DFT results

r2SCAN ΔSCF on r2SCAN+rVV10 geometries run on clean (110) surface of molybdenum, surface Mo atom (bonded to 10 Mo, and to N of the adsorbate; 0.1 Å above the adsorbate-free surface's top heavy atom; one of 2 alike) beside intact adsorbed imidazole, 0.89 nm⁻² coverage (remark: its lab check passed, but had no case like this) finished: BE(Mo 3d5/2) relative to the Fermi edge with single-line experimental calibration = 227.83 eV, ΔBE(Mo 3d5/2) vs. the substrate peak = -0.06 eV, Mo 3d5/2 core-level shift excluding final-state screening, relative to the same line of the substrate = 0.05 eV, Mo 3d5/2 XPS shift due to final-state effects, measured from the substrate's own peak = -0.11 eV